Calculated properties

formula, symmetry, case, functional, median speed of the phonons responsible for heat conduction along the hardest heat-flow direction [km/s], median lifetime of heat-carrying phonons along the direction of lowest thermal conductivity [ps]
Cs1 F6 Ga3 O6 Se2, P6₃mc, at a temperature of 600 K, DFT (r2SCAN), 1.4, 8.6